Simulation summary

1. PbCu₂Se₂Te (space group Imm2, No. 44): PET-MAD-S 1.6 (machine-learned potential) atomic volume 26.0 Å³ per atom
2. HfTa2MoO6 (space group R3): r²SCAN formation energy from the elements -2.34 eV per atom
3. Al₃Ga₅As₈ (space group Amm2, No. 38): HSE06 ρ_calc 4.654 g/cm3, mean nearest-neighbour (NN) spacing 2.460 Å, unit-cell edge length a 4.019 Å, b lattice parameter 16.07 Å, c lattice constant 11.36 Å, mean interatomic distance between arsenic and its 4 nearest neighbouring atoms 2.461 Å
4. BiPTe₂S (space group P2/m, No. 10): r2SCAN+D3(BJ) ρ_calc 6.202 g/cm3, mean nearest-neighbour (NN) spacing 2.687 Å, unit-cell edge length a 7.142 Å, b lattice parameter 4.008 Å, c lattice constant 10.17 Å, ∠(a, c) of the conventional cell 104.0 °